Within HSE, Ge₃Si₂C in #8 (+2% biaxial strain in the (001) plane) is found to have a density of states within about 0.2 eV of the Fermi level of 0.018 states/eV per atom.

Within r²SCAN, HgSrBaP₂ in #36 is found to have an electron effective mass of 0.19 electron masses.

Within rSCAN, VCsBr₆ in #216 is found to have a volume of 37.5 Å³ per atom.

Pd₄CoFeSi₁₀ in #12 was studied in HSE12s, where its magnetic moment equals 0.24 μB per atom.